DFT (PBEsol) run on Ca2ZrS2Se2 (I4/mmm, No. 139) finished: density of states within about 0.2 eV of the Fermi energy = 0.111 states/eV per atom
HSE12s run on Co2CuIn4 (C2/m, No. 12) finished: density of states within about 0.2 eV of the Fermi energy = 0.335 states/eV per atom, spin polarization P close to the Fermi level = -15.39 %, maximum local spin moment = 1.954 μB
MS2 run on ZrSeTe (C2/m) finished: density of states within about 0.2 eV of the Fermi energy = 0.108 states/eV per atom
DFT (PBEsol) run on Y2Ni3ZnGe4 (P-4m2, No. 115), at p = 4 GPa finished: density of states within about 0.2 eV of the Fermi energy = 0.349 states/eV per atom
r2SCAN+SOC run on LuNiGa5 (P4/mmm, No. 123) finished: density of states within about 0.2 eV of the Fermi energy = 0.349 states/eV per atom
vdW-DF-C09 run on LaZn3Al (I4mm, No. 107), at p = 8 GPa finished: density of states within about 0.2 eV of the Fermi energy = 0.433 states/eV per atom
MGGAC run on Hf3Zr3GaBi2 (P-62m) finished: density of states within about 0.2 eV of the Fermi energy = 0.340 states/eV per atom
DFT-LDA run on full-Heusler CrCo2Ge finished: density of states within about 0.2 eV of the Fermi energy = 0.731 states/eV per atom, mean magnitude of the group velocity on the Fermi surface = 1.694 10⁵ m/s, spin polarization P close to the Fermi level = 76.77 %, maximum local spin moment = 1.903 μB, magnetocrystalline anisotropy energy (positive for an easy axis) = 0.000 meV/atom, magnetocrystalline anisotropy energy density (positive for an easy axis) = 0.000 MJ/m³
LAK run on Ba2MgAg3Sn4 (P-4m2, No. 115) finished: density of states within about 0.2 eV of the Fermi energy = 0.435 states/eV per atom
r2SCAN meta-GGA run on La2NiAgGe4 (Amm2) finished: density of states within about 0.2 eV of the Fermi energy = 0.320 states/eV per atom
r2SCAN meta-GGA run on Ru4Al5Ge (Cmmm, No. 65) finished: density of states within about 0.2 eV of the Fermi energy = 0.194 states/eV per atom
DFT (PBEsol) run on Rh7Au (Fm-3m, No. 225) finished: density of states within about 0.2 eV of the Fermi energy = 1.562 states/eV per atom, isotropic shear modulus μ (Hill approximation) = 132.1 GPa, polycrystalline Young's modulus (Hill) = 341.8 GPa, stiffness matrix element C11 = 404.6 GPa, stiffness matrix element C12 = 212.0 GPa, stiffness matrix element C44 = 163.2 GPa
HSE06 hybrid DFT run on Mg2LaSmCu4 (P-6m2), -1% uniaxial strain along [0001] finished: density of states within about 0.2 eV of the Fermi energy = 0.528 states/eV per atom, spin polarization P close to the Fermi level = 18.63 %, maximum local spin moment = 5.702 μB
HSE06 hybrid DFT run on Mg6MnAs2 (P-62m), +1.5% uniaxial strain along [0001], other dimensions held finished: density of states within about 0.2 eV of the Fermi energy = 0.196 states/eV per atom, spin polarization P close to the Fermi level = -75.53 %, maximum local spin moment = 4.253 μB
r2SCAN meta-GGA run on NbCu2Al (P63/mmc) finished: density of states within about 0.2 eV of the Fermi energy = 0.294 states/eV per atom
OFR2 run on SrMoO3 (Imma), +1.5% uniaxial strain along [001] (remark: doubtful) finished: density of states within about 0.2 eV of the Fermi energy = 0.408 states/eV per atom